DFT results

AgVP2Se6 (space group P1)
functional: r2SCAN+rVV10
hole effective mass at 21° from the b axis: 0.71 m0
hole mass 17° off the c-axis: 1.2 m0
hole effective mass mh* at 21° from the (100) normal: 3.3 m0

Bi6Zn3Fe4O24 (space group P-1)
functional: r2SCAN+U
hole mass along an axis tilted 15° from [011̄]: 5.7 m0
hole effective mass mh* at 6° from the (100) normal: 12 m0
hole mass along an axis tilted 7° from [011]: 16 m0

SrTe₂O₅ (space group P2₁/c)
functional: r2SCAN meta-GGA
hole mass 2° off the c-axis: 4.0 m0
hole effective mass along b: 6.7 m0
hole effective mass mh* at 2° from the (100) normal: 7.9 m0

C₁₉H₁₃ClN₂O₂ (space group P1̄)
functional: r2SCAN+rVV10
mh* (7° from b*): 10 m0
hole eff. mass (5° from a): 34 m0

PbIn₂I₈ (space group C2/m)
functional: r2SCAN+rVV10
hole effective mass along b: 1.2 m0
[101̄] hole mass: 1.9 m0
m* of holes at 24° from the normal to (001): 2.6 m0

K2PuTiTe4 (space group P2/m)
functional: r2SCAN+rVV10
a-axis hole effective mass: 0.17 m0
hole effective mass along b: 0.38 m0
hole effective mass perpendicular to the ab plane: 2.8 m0

Zr₂Ir₂BiAs (space group Pm)
functional: r2SCAN meta-GGA
hole effective mass along b: 0.36 m0
hole effective mass mh* at 18° from the (100) normal: 0.57 m0
hole mass 18° off the c-axis: 1.1 m0

RbKLi₂Te₂ (space group P4mm)
functional: r2SCAN+rVV10
hole eff. mass (ab plane): 0.75 m0
hole mass parallel to the c-axis: 41 m0